Simulation summary

At the SevenNet-0 (machine-learned potential) level, Ag3InO2 (R-3m, No. 166) (remark: doubtful: it relaxed to a cell whose proportions differ from the given one's by over 8%; without LO-TO splitting) shows a highest zone-center phonon frequency of 453 cm⁻¹.
According to DFT (LDA), InN (P-6m2, No. 187) has a density of states within about 0.2 eV of the Fermi level of 0.164 states/eV per atom, a mean Fermi velocity of 4.162 10⁵ m/s and an energy relative to the wurtzite structure of 550.9 meV/atom.